Simulation summary

According to r2SCAN, the point defect P(O) in ordered Hf0.5Zr0.5O2 in No. 4 (ordered alloy, lattice site 2a, coordination shell Zr ×2, Hf ×1, O ×1 at avg. 2.21 Å) has a distance from the P atom to its nearest neighbour, Zr (charge -1) of 2.36 Å and a displacement of the P atom from the lattice site (charge -1) of 0.58 Å.